Calculated properties

[r2SCAN ΔSCF on r2SCAN+rVV10 geometries] a-InGaZnO₄ (6.9 OH/nm²), Ga atom (in C2H6GaO; bonded to C and O, and to 2 O of the surface) of the adsorbed product of the step O-GaEt2* + H2O → O-GaEt(OH)* + C2H6 (earlier: GaEt3 binds at O-H and loses Et as C2H6), coverage 0.86 per nm² (remark: its lab check passed, but had no case like this; one small patch, and a learned potential made the glass; the surface is metastable, as it has a lower form; the product may have lower forms): Ga 2p3/2 BE shift from the substrate signal = 0.60 eV, initial-state component of the Ga 2p3/2 binding energy shift with respect to the substrate line = 0.39 eV, final-state (screening) contribution to the Ga 2p3/2 binding energy shift from the substrate line = 0.21 eV